Calculated properties

compound, space group, system, theory, remark, result
amorphous InGaZnO4 (cooled at 270 K/ps), -, "Zn atom (bonded to 5 O at 1.98 to 2.34 Å), defect-free, quenched sample 5", HSE06 on r2SCAN geometries, such values missed their lab check; a learned potential made the glass, C_Q (e²qQ/h) of ⁶⁷Zn -23.4 MHz
α-quartz SiO2, "P3221, trigonal", "C in an interstitial position, charge 0, C1 symmetry, local vibrational mode: the 2nd highest of 2, an asymmetric Si-C-Si stretch, in a phonon gap", DFT (r2SCAN), -, kinetic energy distribution (KED) fraction for the C atom in the defect 0.69; fraction of the mode's kinetic energy on a Si atom 1.87 Å from the defect's C atom (larger fraction of 2 such atoms) 0.08; fraction of the mode's kinetic energy on a Si atom 1.87 Å from the defect's C atom (smaller fraction of 2 such atoms) 0.08; tilt of the defect C atom's oscillation direction away from the c-axis 52 °